DFT results

1. B2 CuPd: r²SCAN+SOC density of states within about 0.4 eV of the Fermi level 0.963 states/eV per atom
2. NbRu2Fe (P4/mmm), neutral Ru vacancy, 32-atom cell: r²SCAN+rVV10 density of states within about 0.4 eV of the Fermi level 0.536 states/eV per atom, spin polarisation near the Fermi level -21.05 %, net spin moment of the cell 34.92 μB, largest spin moment on one atom 3.446 μB